Calculated properties

## In$_2$Ag$_2$Te$_3$Se in C2
HSE06 results
energy of mixing ΔE$_{mix}$ (reference states: AgInTe$_2$ and AgInSe$_2$, both in space group I-42d): 6.727 meV/atom